Simulation summary

P4/mmm BaNb₄O₆ (001) on top of F-43m zinc selenide (110)
functional: r2SCAN+rVV10
remark: this method failed a lab check: work of separation
interfacial work of separation: 0.559 J/m^2

Fm-3m copper (100)/Pbca palladium disulfide (001)
functional: r2SCAN+rVV10 with HSE06 band edges
remark: this method failed a lab check: a barrier's change between two metals on one substrate
Schottky barrier Φ_n: 0.297 eV
Schottky barrier Φ_p: 0.609 eV

B33 NiTi (Cmcm, no. 63)
functional: DFT-r2SCAN
mass density: 6.54 g/cm³
E_compound − E_competing phases: -32 meV per atom
atomization energy per atom: 5.07 eV/atom
electronic DOS g(E_F): 0.38 per eV per atom
experiment: NiTi (austenite, Pm-3m): density = 6.45 g/cm³ (typical value for wire)

Fm-3m TaN(100) on P-3m1 Ta2C(0001)
functional: r2SCAN+rVV10
interfacial work of separation: 3.96 J/m^2
minimum distance across the interface d_min: 2.34 Å
ΔΦ (TaN relative to Ta₂C): -1.97 eV

Pm-3m YPd₃ (111) on top of R-3m Ba₃Nb₂O₈ (0001)
functional: r2SCAN+rVV10
minimum distance across the interface d_min: 2.51 Å
interface dipole potential: 3.79 eV

P-42₁m AgYTe₂ (101) on top of Fdd2 silver(III) oxide (110)
functional: r2SCAN+rVV10
interfacial work of separation: 3.44 J/m^2
minimum distance across the interface d_min: 1.95 Å
interface dipole potential: -1.04 eV

P6422 TaSi2(10-11) on I4/mmm Y2BiO2(101)
functional: r2SCAN+rVV10
interfacial work of separation: 1.33 J/m^2
minimum distance across the interface d_min: 1.69 Å
ΔΦ (TaSi₂ relative to Y₂BiO₂): 2.60 eV

Fm-3m aluminum (111) on top of Pnnm Zr₂Se (100)
functional: r2SCAN+rVV10
interfacial work of separation: 1.56 J/m^2
minimum distance across the interface d_min: 2.53 Å
ΔΦ (Al relative to Zr₂Se): 0.151 eV